Simulation summary

compound; symmetry; system; method; remark; ²⁹Si isotropic hyperfine coupling constant [MHz]; b(²⁹Si) (A∥ = a + 2b) [MHz]
zinc blende SiC; -; point defect Mn_{Si}, 3C polytype, charge +1, spin 1, about Td symmetry, nucleus: Si with 4 C at 1.88 to 1.91 Å, 3.1 Å from the atom with the most spin, mean of 12 alike; PBEsol on HSE06 geometries; "may be spin-contaminated; the isotropic part lacks core polarization"; -13.9; -1.37
diamond cubic Si; Fd-3m; Au on Si's site next to Bi on Si's site, charge -1, spin 1/2, about C1 symmetry, nucleus: Si with 4 Si at 2.36 to 2.37 Å, 5.93 Å from the atom with the most spin; r²SCAN on HSE06 geometries; the isotropic part lacks core polarization; -19.3; -3.47